Zr3Rh2AuAl3 in P-62m, neutral Al vacancy, 27-atom cell; r²SCAN; mean outward shift of the defect site's first shell of neighbours -0.045 Å; largest shift of a host atom 0.251 Å